DFT results

r2SCAN+rVV10 predicts that initially bare (100)-oriented MgO after a surface uptake of 8.5 × 10¹⁴ HCl/cm² (lateral cell area of 1.41 nm²) (remark: a rebuilt layer, which a real surface needn't reach) has a mean Bader charge before the modification (surface Mg bonded to 1 Cl of the added atoms) of 1.74 e, a mean Bader charge after the modification (surface Mg bonded to 1 Cl of the added atoms) of 1.75 e, a mean length of the intact back bonds to O before the modification (surface Mg bonded to 1 Cl of the added atoms) of 2.095 Å and a mean length of the intact back bonds to O after the modification (surface Mg bonded to 1 Cl of the added atoms) of 2.103 Å.